Calculated properties

compound; space group; case; method; quadrupole coupling constant eQV_zz/h of ¹³⁷Ba [MHz]; ∫(ρ↑ − ρ↓) dV over the atom's Voronoi cell [electrons]
monoclinic HfO2; P21/c; Ba on Hf's site next to Sn on Hf's site, charge -1, spin 1/2, about C1 symmetry, nucleus: Ba with 8 O at 2.38 to 3.21 Å, part of the defect, 4.43 Å from the atom with the most spin; PBEsol on HSE06 geometries; -116; 0.025